{"compound": "bare Cu(111)", "system": "reacted SiCl4 (split into Cl3Si (on Cu) and Cl (on Cu)), coverage 1.14 per nm²", "method": "r2SCAN on r2SCAN+rVV10 geometries", "remark": "other products may be lower", "work function with the adsorbate present [eV]": 5.26}
{"compound": "bare C54-TiSi2(001)", "system": "intact adsorbed aniline, coverage 0.64 per nm²", "method": "r2SCAN on r2SCAN+rVV10 geometries", "remark": "the thin slab distorts; the surface is metastable, as it has a lower form; a bond of the surface opens", "work function with the adsorbate present [eV]": 3.30}
{"compound": "clean CoSi2(111) surface with Si–Co–Si trilayer termination", "system": "reacted SiCl4 (split into Cl2Si (on Co) and 2 × Cl (on Co and Si)), coverage = 0.91/nm2", "method": "r2SCAN on r2SCAN+rVV10 geometries", "remark": "other products may be lower", "work function with the adsorbate present [eV]": 5.09}
{"compound": "uncovered (0001) face of ruthenium", "system": "reacted Cl2 (split into 2 × Cl (on Ru)), coverage = 0.99/nm2", "method": "r2SCAN on r2SCAN+rVV10 geometries", "remark": "other products may be lower", "work function with the adsorbate present [eV]": 4.96}
{"compound": "uncovered (111) face of rhodium", "system": "intact adsorbed SF4, coverage = 1.01/nm2", "method": "r2SCAN on r2SCAN+rVV10 geometries", "work function with the adsorbate present [eV]": 5.71}
{"compound": "clean (010) face of orthorhombic NiSi (Pnma, shortest axis b)", "system": "intact adsorbed SiMe3(OMe), coverage = 0.89/nm2", "method": "r2SCAN on r2SCAN+rVV10 geometries", "remark": "the thin slab distorts; the surface is metastable, as it has a lower form", "work function with the adsorbate present [eV]": 3.34}
{"compound": "clean (110)-oriented RuAl surface", "system": "reacted WCl5 (split into Cl3W (on Al and Ru) and 2 × Cl (on Al and Ru)), coverage = 1.00/nm2", "method": "r2SCAN on r2SCAN+rVV10 geometries", "remark": "other products may be lower", "work function with the adsorbate present [eV]": 4.93}
{"compound": "Ir(111), with a quarter layer of O in fcc hollows (2×2)", "system": "intact adsorbed SiMe4, coverage 0.98 per nm²", "method": "r2SCAN on r2SCAN+rVV10 geometries", "work function with the adsorbate present [eV]": 4.96}